DFT results

r²SCAN predicts that an O atom (bonded to 2 In and 1 Zn; to 1 In, 1 Ga and 1 Zn without the defect; 2.19 Å from the defect) at an O vacancy (charge +2; the missing O was bonded to 2 In and 1 Zn; nearest metals Zn at 2.0 Å, In at 2.0 Å, In at 2.6 Å, Ga at 3.1 Å and Ga at 3.2 Å) in a-InGaZnO4 obtained at a quenching rate of 270 K ps⁻¹ (remark: not checked against measurements; a learned potential made the glass; without the cell's charged background, about 0.2 eV higher per unit of positive charge; with the core hole its sign may differ) has an initial-state O 1s binding-energy shift (relative to its element's mean in the defect-free film) of -0.18 eV and an initial-state O 1s binding-energy shift (relative to the same atom without the defect) of 0.19 eV.